DFT results

formula & case & method & remark & Zn 2p3/2 BE shift from the substrate signal [eV] \\
\hline
hydroxylated wurtzite ZnO(0001) (5.6 bridging OH/nm²) & surface Zn atom (bonded to 4 O; 1.2 Å below the adsorbate-free surface's top heavy atom; one of 2 alike) beside intact adsorbed ClF3, coverage 0.92 per nm² & HSE06 ΔSCF on r2SCAN+rVV10 geometries & its lab check passed, but had no case like this; the slab has an unscreened polarization field; partly dissociated, with a bond stretched by over 18%; the slab's own field lowers the top's lines by roughly 0.2 eV against the substrate's; at best metastable, as a reacted form is lower; a bond of the surface opens & 0.71 \\
bare zinc-blende ZnS(110) & surface Zn atom (bonded to 3 S, and to O of the adsorbate; 0.3 Å below the adsorbate-free surface's top heavy atom; one of 2 alike) beside intact adsorbed MoO2Cl2, coverage 0.82 per nm² & HSE06 ΔSCF on r2SCAN+rVV10 geometries & its lab check passed, but had no case like this & -0.13 \\